First-principles data

DFT (LDA) gives InSbTe₃ in Pnma a theoretical E_gap of 0.34 eV. DFT-r2SCAN predicts that Pt₂Si in I4/mmm has an elastic stiffness constant C33 of 288.4 GPa, an elastic stiffness constant C44 of 66.39 GPa, a ν (Hill average) of 0.344, an aggregate compressional wave velocity V_P of 4.722 km s⁻¹, an isotropic aggregate V_S of 2.302 km s⁻¹ and a θ_D from elastic constants of 309.1 K. PET-MAD-S 1.6 (machine-learned potential) predicts that a (010)-oriented surface of TlHgCl₃ in Pnma (4.3-Å-thick slab) has a surface energy per unit area of 0.14 J m⁻². HSE06+D3 predicts that an atomically thin sheet of PtSSe in C2/m (layer count 3) has a theoretical E_g^dir of 1.588 eV. DFT-HSE06 predicts that a (11-20)-oriented surface of V₂CSn MAX phase (6.2-Å-thick slab) has a WF of 4.06 eV. DFT-PBEsol gives a (010)-oriented surface of LaZn₂GaGe in Imm2 (8.6-Å-thick slab) a surface energy per unit area of 1.03 J m⁻². r2SCAN+rVV10 gives the neutral N interstitial (Nᵢ) in Y₂RhGa₆ in P-3 (calculated in a cell of 27 atoms) a density of electronic states g(E) within roughly 0.4 eV on either side of the Fermi level of 0.393 states/eV per atom. DFT-HSE06 gives a neutral Cu-site vacancy (VCu) in Pd₂CuSn in P4/mmm (calculated in a cell of 32 atoms) a density of electronic states g(E) within roughly 0.4 eV on either side of the Fermi level of 0.387 states/eV per atom. DFT-HSE06 predicts that Ti₂BN in Cmcm (remark: doubtful: it includes the strain energy of another functional's geometry) has an E_form of -1.43 eV/atom. PET-OMat-S (machine-learned potential) predicts that Pt₃NiAl₅ in P3m1 (remark: without LO-TO splitting) has a highest optical phonon frequency at Γ of 299 cm-1. DFT-r2SCAN predicts that a neutral Pd-site vacancy (VPd) (6-fold site) in Ca₃Pd₇Ag₂ in C2/m (calculated in a cell of 36 atoms) has a density of electronic states g(E) within roughly 0.4 eV on either side of the Fermi level of 0.389 states/eV per atom. MACE-MPA-0 (machine-learned potential) gives CdGeO3 perovskite in Pnma an E_form of -1.49 eV/atom.